Formula & Symmetry & System & Method & Remark & Conduction-band effective mass [m₀] \\
\hline
BaCsH$_{3}$ & Pm-3m, #221 & - & PBEsol+SOC & - & 0.48 \\
In2Al5P3As4 & R3m & - & SCAN & - & 0.34 \\
Cu$_{6}$TaTe$_{8}$V & P-4m2, #115 & - & TASK & doubtful & 1.32 \\
MgCu2In2S5 & P1 & P1 order & r2SCAN & - & 0.13 \\